Simulation summary

* breakup of surface-bound COH into adsorbed OH and a C adatom on the Si-terminated (011) face of IrSi (unit cell edges b < a < c): RPBE//rev-vdW-DF2 (remark: not checked against measurements) energy of reaction with all species adsorbed separately -0.24 eV
* C vacancy (V_C) near the interface of SiO₂ with the polar basal faces of 4H-SiC, 1.3 Å into the 4H-SiC from interface 1, the Si face, (0001), of 4H-SiC against SiO2, at a site bonded to 4 Si, Fermi level at the VBM of 4H-SiC, against graphite: HSE (remark: one site in one model; includes a wider rearrangement of the stack; not checked against measurements) E_f (q = 0) 4.57 eV
* Ti_In + H near the interface of amorphous HfO₂ on amorphous In₂O₃, 3.0 Å into the amorphous In2O3 from interface 1: HSE (remark: one site in one model; not checked against measurements) E_bind (> 0 if bound) relative to interstitial H 4.9 Å into amorphous In₂O₃, EF at VBM (a-In₂O₃) -0.42 eV, Eb(H) referenced to H interstitial 4.9 Å inside a-In₂O₃, bound > 0, EF = midgap of a-In₂O₃ -0.42 eV, binding energy relative to interstitial H 4.9 Å into amorphous In₂O₃, bound positive, Fermi level at the amorphous In₂O₃ conduction band edge -0.16 eV
* dangling bond of N3≡Ga• type near the Al₀.₂₅Ga₀.₇₅N(0001)/Al₂O₃ interface, 0.9 Å into the Al0.25Ga0.75N from interface 1, the Ga face, (0001), of Al0.25Ga0.75N against Al2O3, total charge 0, reaction: Ga-H + HF → Ga-F + H2: HSE (remark: one path at one site in one model; an end point may not be fully relaxed; not checked against measurements) ΔEIS relative to a lone neutral passivated DB and HF gas 0.66 eV, TS energy vs. isolated neutral passivated site + HF(g) 0.99 eV, asymptotic reaction energy (separated reactants to separated products) -0.82 eV
* [Ti(SO₃)(OH)₂(H₂O)₂] dissolved in water, octahedral, singlet, ligand bound by 2 O; ligand, in any protonation state: sulfite: B3LYP-D4/C-PCM with 12 explicit outer waters average Ti–O(ligand) bond length 2.098 angstrom, mean titanium–oxygen distance for coordinated OH⁻ 1.788 angstrom, mean Ti–O(water) bond distance 2.126 angstrom, number of H-bonds donated to outer-shell waters 6, number of hydrogen bonds donated to the solute by outer-shell water molecules 6
* amorphous multicomponent oxide with In, Ga and Zn cations in a mole ratio of 2:1:1, Ga atom (bonded to 5 O; 3.73 Å from the defect) at interstitial H (charge -1; as H on metal; nearest metals Zn at 1.6 Å, In at 2.0 Å, In at 2.4 Å, Zn at 2.8 Å and Ga at 3.7 Å): r²SCAN (remark: such values missed their lab check; a learned potential made the glass; usually not the lowest form at this charge; includes a lasting rearrangement of the glass) nuclear quadrupole coupling constant C_Q of ⁷¹Ga 10.8 MHz, EFG asymmetry parameter η 0.18
* a-Al₂O₃ slab with 7.2 surface OH per nm², reaction O-H* + AlMe2(OiPr) → O-AlMe2* + iPrOH (AlMe2(OiPr) = isopropoxodimethylaluminium) at a full inhibitor layer of acetylacetone (enol) (bound by Hacac + OH* → C5H7O2* + H2O; 3.6 per nm²), 1.11 nm² cell, gas at 10 Pa: transition-state theory on HSE06-D3(BJ)//r2SCAN+rVV10 (remark: not checked against measurements; one patch of a glass that a learned potential made; the slab has a lower form; with estimated vibrations) log k (base 10, k in s⁻¹) for the surface reaction from the adsorbed state at 250 °C -8.2
* tetragonal WSi₂ [I4/mmm], cobalt-for-tungsten substitution (Co(W)): r²SCAN partial charge on cobalt from Bader analysis 0.02 e, atomic magnetic moment of cobalt 1.40 μB, relaxation volume -2.6 Å³, closest Co-Si contact 2.59 angstrom, closest Co-W contact 3.20 angstrom
* adsorbate-free Cu(111), band of the antisymmetric deformation of CH3 bonded to C (2 modes per cell) at the reacting site after the step EtSH → SEt* + H* (EtSH dissociates at a bond to H), 0.9 nm² cell: r2SCAN+rVV10 (remark: such values missed their lab check in r2SCAN+rVV10; the product may have lower forms) harmonic vibrational frequency of the band's lowest mode 1462 1/cm, max. harmonic freq. in the band 1470 1/cm
* amorphous multicomponent oxide with In, Ga and Zn cations in a mole ratio of 5:1:3, O atom (bonded to 2 In and 1 Ga; 1.71 Å from the defect) at interstitial H (charge +1; as a hydroxyl; nearest metals Zn at 2.3 Å, Zn at 2.6 Å, In at 2.6 Å, In at 2.6 Å and Ga at 2.8 Å): LAK on r2SCAN geometries (remark: such values missed their lab check; a learned potential made the glass) nuclear quadrupole coupling constant C_Q of ¹⁷O 3.26 MHz
* zinc-blende BN, carbon-for-nitrogen substitution (C(N)), charge 0, spin 1/2, about C3v symmetry, nucleus: B with 1 C at 1.56 Å and 3 N at 1.56 to 1.59 Å, 1.56 Å from the atom with the most spin, mean of 3 alike: DD-PBE0 on HSE06 geometries isotropic component of the boron-11 hyperfine interaction -8.84 MHz, ¹¹B anisotropic hyperfine constant b (A∥ = a + 2b) 2.69 MHz, nuclear quadrupole coupling constant of ¹¹B -1.35 MHz, Voronoi spin population of the atom 0.007 electrons
* Cu₂O(100) with a bridging OH density of 5.6 nm⁻², as a model of the native oxide on Cu, H2 adsorbed on a full inhibitor layer of 3-hexyne (bound by hexyne + H* → C6H11*; 2.8 per nm²), 1.43 nm² cell, gas at 10 Pa: transition-state theory on r2SCAN+rVV10 (remark: this method missed its lab check on layers' densities and losses) log10 θeq of the intact molecule at 250 °C, neglecting reactions -8.1